Ba$_{2}$BiBr [C2/m] by PBEsol -> maximum zone-centre phonon frequency ω$_{max}$ of the modelled cell 102.7 cm⁻¹
Ag$_{2}$P [Fm$\bar{3}$m] by PET-MAD-S 1.6 (machine-learned potential) -> maximum zone-centre phonon frequency ω$_{max}$ of the modelled cell 252.2 cm⁻¹